DFT results

At the DFT (r2SCAN) level, MnPt8 in Immm shows an average Bader volume per Mn atom of 9.7 Å3 and an average Bader volume per Pt atom of 15.8 Å3.

According to hybrid DFT (HSE06), SnAgYS4 in Imma has a computed minimum vertical gap between the valence and conduction bands of 0.90 eV, a computed Eg (with SOC) of 0.89 eV and a computed smallest same-k valence-to-conduction gap with SOC of 0.89 eV.

At the DFT (r2SCAN) level, Al4Mg8La in I4/mmm shows a bandwidth of hyperbolic dispersion of 0.00 eV and an average interband contribution to Im(ε) in the 800–2500 nm range of 60.

At the DFT (r2SCAN) level, Mg2La3Ge4 in C2/m shows a principal EFG component Vzz at the Mg site of 0.74 ×10²¹ V/m², an asymmetry parameter η of the Mg EFG tensor of 0.97, a Mg NQCC (absolute value) of 3.56 MHz and a highest NQR transition frequency for Mg of 0.947 MHz.